[HSE06 + Boltzmann transport with a constant relaxation time] ZrPdGe (Pnma), r2SCAN structure, axes b < a < c (remark: the same calculation in r2SCAN missed its lab check on Hall coefficients for a constant mean free path; its Fermi surface is small, so slight doping could change this greatly): 295 K ordinary Hall coeff. (low field, B along a, − for electrons, + for holes) = -211 ×10⁻¹⁰ m³/C, ordinary Hall effect (OHE) coefficient in a weak b-axis magnetic field at 295 K (negative for electrons) = 106 ×10⁻¹⁰ m³/C, weak-field ordinary Hall constant at 295 K for a c-axis field (positive if hole-like) = 87.9 ×10⁻¹⁰ m³/C, low-field ordinary Hall constant at 295 K, averaged over field directions (positive if hole-like) = -5.76 ×10⁻¹⁰ m³/C